Cs2AlU3O12 (R-3m) was studied in r²SCAN, where its magnitude of CQ(Al) equals 1.08 MHz and its highest Al NQR frequency equals 0.324 MHz. Ce2AlVO6 (P2_1/c) was studied in r2SCAN+U, where its magnitude of CQ(V) equals 10.5 MHz and its highest V NQR frequency equals 2.26 MHz. Within r²SCAN, Zr3Ru2Zn (P4/mmm) is found to have a magnitude of CQ(Zn) of 9.23 MHz and a highest Zn NQR frequency of 2.77 MHz. BiSbTeO6 (P-31c) was studied in r²SCAN, where its magnitude of CQ(O) equals 5.65 MHz and its highest O NQR frequency equals 1.63 MHz. Li2RaMnV2O8 (P-3) was studied in r2SCAN+U, where its magnitude of CQ(V) equals 2.23 MHz and its highest V NQR frequency equals 0.477 MHz. Ba2Pd4Zn3In (P-4m2) was studied in r²SCAN, where its magnitude of CQ(In) equals 27.2 MHz and its highest In NQR frequency equals 4.54 MHz. Within r2SCAN+rVV10, Cs2MgS2 (Ibam) is found to have a magnitude of CQ(Mg) of 4.20 MHz, a highest Mg NQR frequency of 1.26 MHz, an electric field gradient Vzz at S of -1.62 ×10²¹ V/m², an electric field gradient asymmetry η at the sulfur nucleus of 0.34, a magnitude of CQ(S) of 2.72 MHz and a highest S NQR frequency of 1.39 MHz. ordered Mg0.5Zn0.5Sn (P4/mmm) was studied in r²SCAN, where its magnitude of CQ(Zn) equals 0.154 MHz, its highest Zn NQR frequency equals 0.046 MHz, its electric field gradient Vzz at Sn equals 8.97 ×10²¹ V/m² and its electric field gradient asymmetry η at the tin nucleus equals 0.41. Within r²SCAN, TmCo2B2C (I4/mmm) is found to have a magnitude of CQ(B) of 1.12 MHz, a highest B NQR frequency of 0.559 MHz, an electric field gradient Vzz at C of -1.39 ×10²¹ V/m² and an electric field gradient asymmetry η at the carbon nucleus of 0.00. LaCeCu2O2Te2 (P4mm) was studied in r²SCAN, where its magnitude of CQ(Cu) equals 3.04 MHz, its highest Cu NQR frequency equals 1.59 MHz, its electric field gradient Vzz at O equals 0.31 ×10²¹ V/m², its electric field gradient asymmetry η at the oxygen nucleus equals 0.56, its magnitude of CQ(O) equals 0.192 MHz and its highest O NQR frequency equals 0.055 MHz. Ba3MnNpS6 (R-3c) was studied in r2SCAN+rVV10, where its magnitude of CQ(Mn) equals 2.34 MHz, its highest Mn NQR frequency equals 0.703 MHz, its electric field gradient Vzz at S equals -1.37 ×10²¹ V/m², its electric field gradient asymmetry η at the sulfur nucleus equals 0.84, its magnitude of CQ(S) equals 2.30 MHz and its highest S NQR frequency equals 1.28 MHz. Ni2RhZnN (P4/mmm) was studied in r²SCAN, where its magnitude of CQ(N) equals 0.431 MHz and its highest N NQR frequency equals 0.324 MHz. Ta2NiGe (P2_1/m) was studied in r²SCAN, where its magnitude of CQ(Ge) equals 7.97 MHz and its highest Ge NQR frequency equals 1.33 MHz. Within r2SCAN+rVV10, C18H18ClNO (P-1) is found to have a magnitude of CQ(N) of 3.12 MHz, a highest N NQR frequency of 2.83 MHz, an electric field gradient Vzz at Cl of 34.6 ×10²¹ V/m², an electric field gradient asymmetry η at the chlorine nucleus of 0.14, a magnitude of CQ(Cl) of 68.4 MHz and a highest Cl NQR frequency of 34.3 MHz. NH4CsF2 (Pnma) was studied in r²SCAN, where its magnitude of CQ(N) equals 0.296 MHz and its highest N NQR frequency equals 0.272 MHz. Within r²SCAN, ScTiTaO6 (P4_2nm) is found to have a magnitude of CQ(Ti) of 11.0 MHz, a highest Ti NQR frequency of 2.35 MHz, an electric field gradient Vzz at Ta of -14.4 ×10²¹ V/m², an electric field gradient asymmetry η at the tantalum nucleus of 0.39, a magnitude of CQ(Ta) of 1100 MHz and a highest Ta NQR frequency of 232 MHz.